Calculated properties

HISS run on W2TiSiC4 (space group P3m1, no. 156), -1% biaxial strain in the (0001) plane finished: density of states within about 0.2 eV of the Fermi level = 0.321 states/eV per atom, energy relative to the unstrained cell = 3.019 meV/atom, mean in-plane stress, positive in tension = -3.998 GPa
PET-OMat-S (machine-learned potential) run on In2PdNi intermetallic (space group P4/mmm, no. 123) finished: shear modulus (Hill average) = 33.60 GPa, Young's modulus (Hill average) = 91.44 GPa, elastic constant C11 = 166.8 GPa, elastic constant C12 = 63.15 GPa, elastic constant C13 = 98.17 GPa, elastic constant C33 = 133.1 GPa
HSE06 hybrid DFT run on Y3LiCu2 intermetallic (space group P4/mmm, no. 123) finished: calculated band gap = 0.00 eV
r2SCAN meta-GGA run on LiGeNO (space group Pmmn, no. 59) finished: calculated band gap = 2.56 eV
HSE06 hybrid DFT run on Cs2SrCd2S4 (cesium strontium cadmium sulfide) (space group C2/m, no. 12) finished: calculated smallest direct gap = 2.934 eV
GGA-PBEsol run on ZrNbVN3 (space group P6322) finished: magnetic moment = 0.02 μB/atom
GGA-PBEsol run on KLiSe (potassium lithium selenide) (space group P4/nmm, no. 129), at 3 GPa finished: lowest optical phonon at the zone centre (negative if imaginary) = 96.77 cm⁻¹, mean lattice thermal conductivity at 300 K = 6.162 W/(m K), lattice thermal conductivity across the c axis at 300 K = 7.334 W/(m K), lattice thermal conductivity along the c axis at 300 K = 3.819 W/(m K), mean lattice thermal conductivity at 300 K with a single isotope of each element = 6.686 W/(m K)
HSE06 hybrid DFT run on Mg3BeN2O (space group P4/mmm, no. 123) finished: calculated band gap = 2.37 eV
GGA-PBEsol run on RbSiH2 (space group C2, no. 5) finished: volume = 23.1 Å³/atom
HISS run on AgMnO2 (silver manganese oxide) (space group C2/m, no. 12), +1% biaxial strain in the (100) plane (remark: not the ground state) finished: largest spin moment on one atom = 3.538 μB, energy relative to the unstrained cell = 1.960 meV/atom, mean in-plane stress, positive in tension = 2.527 GPa
GGA-PBEsol run on Be3Hg2ZnS6 (beryllium mercury zinc sulfide) (space group P3m1, no. 156), -3.6% biaxial strain in the (0001) plane (remark: without LO-TO splitting) finished: highest zone-center phonon = 649 cm-1
HSE06 hybrid DFT run on Sc3SbBi2 (space group P-3m1, no. 164) finished: bulk modulus = 67 GPa